DFT results

Task: estimate the DFT (PBE) result for ZnHgSTe (space group P3m1, No. 156).
Answer: V/N 28 Å³/atom